Compound  Symmetry  Case  Theory  Remark  Highest phonon wavenumber at q = 0 (without LO–TO splitting) [cm^-1]
AlB2-type chromium diboride  P6/mmm  (0001) plane strained biaxially by +3%  DFT-r2SCAN  doubtful; without LO-TO splitting  776
Ni2MnAlC  P4/mmm  -  PET-OMat-S (machine-learned potential)  without LO-TO splitting  670